Computed values

pristine Ru(0001), reaction SiH3(NiPr2) → SiH2(NiPr2)* + H* (SiH3(NiPr2) = (diisopropylamino)silane) at a full inhibitor layer of butanethiol (bound by BuSH → C4H9S* + ½ H2; 5.7 per nm²), less one molecule per cell,, simulation cell cross-section 1.57 nm² by r2SCAN+rVV10 (remark: not checked against measurements; other bonds change too) => reaction energy from the separated reactants to the adsorbed products -1.48 eV